Calculated properties

O-modified TiN(100) (N → 2 O, 1.4 per nm²), initially bare, recoil ejection of TiO from the surface, TiO (bridging ligands included) given a 12.45 eV kick normal to and out of the surface, 4 Ti-N and 4 O-Ti bonds to the surface, Ti lying 2.24 Å below the top atom, 0.71 nm² lateral cell, 0 K, one MD run by r2SCAN molecular dynamics → TiO restoring force (t = 110.07 fs) 0.85 eV/Å, TiO restoring force (t = 145.52 fs) 0.63 eV/Å, TiO restoring force (t = 192.21 fs) 0.40 eV/Å